compound; symmetry; case; theory; remark; result
cobalt monosilicide (CoSi); P2_13; freestanding nanowire (growth direction [111], diameter 0.42 nm), 10 atoms per repeat, as Co5Si5; PBEsol on rescaled r²SCAN geometries; "this method missed its lab check on elements' work functions; partly reconstructed from the ideal cut"; work function 4.67 eV
single Li atom on unsupported pristine single-layer graphene at 4% equibiaxial tensile strain; -; where it lands, in a periodic sheet of 72 atoms; r²SCAN+rVV10; -; work function of the atom-bearing side 3.36 eV
H adlayer on the Al-terminated Al3Ti(110) surface; -; 1.4 nm² cell; rev-vdW-DF2; -; "work function Φ at 0.7 nm⁻² 4.27 eV; Δq_Bader per adsorbate (mean, negative for electron gain) at 0.7 nm⁻² -0.88 e; work function Φ at 4.3 nm⁻² 4.23 eV; Δq_Bader per adsorbate (mean, negative for electron gain) at 4.3 nm⁻² -0.79 e; work function Φ at 6.4 nm⁻² 4.23 eV; Δq_Bader per adsorbate (mean, negative for electron gain) at 6.4 nm⁻² -0.79 e"
H-adsorbed Ir(100) (θ = 6.8 H/nm², initially adsorbate-free surface); -; 1.18 nm² cell; r²SCAN+rVV10; this method missed its lab check on level shifts; "work function 5.68 eV; modification-induced work function change, ΔΦ -0.05 eV"
platinum (Pt); Fm-3m; freestanding nanowire (growth direction [110], diameter 1.95 nm), 55 atoms per repeat; RPBE on rescaled PBEsol geometries; this method missed its lab check on elements' work functions; work function 5.43 eV
adlayer of atomic Mo on Mo/Si-terminated tetragonal MoSi2(110); -; 1.25 nm² cell; rev-vdW-DF2; lies above a mixture of thinner and denser layers in rev-vdW-DF2; "work function Φ at 3.2 nm⁻² 4.08 eV; Δq_Bader per adsorbate (mean, negative for electron gain) at 3.2 nm⁻² 0.05 e; work function Φ at 5.6 nm⁻² 4.14 eV; Δq_Bader per adsorbate (mean, negative for electron gain) at 5.6 nm⁻² 0.03 e; work function Φ at 7.2 nm⁻² 4.28 eV; Δq_Bader per adsorbate (mean, negative for electron gain) at 7.2 nm⁻² 0.03 e"
pseudomorphic Ni overlayer on Ir(111); -; 3 monolayers; r²SCAN+rVV10; -; "work function 4.39 eV; shortest interfacial bond length to substrate Ir 2.58 Å; average Bader charge of the first-layer atoms 0.12 e; magnitude of the Hirshfeld spin moment per top-layer atom 0.89 μ_B; top-layer εd relative to EF -1.61 eV"
Ta; Im-3m; free-standing 0.48 nm thick (111) film, 5 atomic layers; RPBE on rescaled r²SCAN geometries; this method missed its lab check on elements' work functions; work function 3.55 eV
surface-bound CHC layer on (010)-oriented ScSi with scandium–silicon termination (unit cell with c < a < b); -; 1.16 nm² cell; rev-vdW-DF2; -; "work function Φ at 6.9 nm⁻² 3.93 eV; Δq_Bader per adsorbate (mean, negative for electron gain) at 6.9 nm⁻² -0.92 e"
tantalum nitride (TaN); P-6m2; unsupported (0001) film with a thickness of 2.16 nm, made, 15 atomic layers, both faces Ta-terminated; r²SCAN; "this method missed its lab check on elements' work functions; magnetic here, unlike the bulk, perhaps spuriously"; work function 5.14 eV
CN adlayer on Al-terminated RuAl(100); -; 1.07 nm² cell; rev-vdW-DF2; -; "work function Φ at 7.4 nm⁻² 6.02 eV; Δq_Bader per adsorbate (mean, negative for electron gain) at 7.4 nm⁻² -1.02 e"
CHC adlayer on Si-terminated CoSi2(111); -; 1.12 nm² cell; rev-vdW-DF2; -; "work function Φ at 8.1 nm⁻² 2.99 eV; Δq_Bader per adsorbate (mean, negative for electron gain) at 8.1 nm⁻² -0.97 e"